First-principles data

[PBEsol at r2SCAN's lattice] zincblende AsGa, substitutional C on the As site next to an As vacancy, charge state +2, Cs symmetry: average C–Ga bond length (3 bonds of the defect C, 64-site supercell, single k-point) = 2.018 Å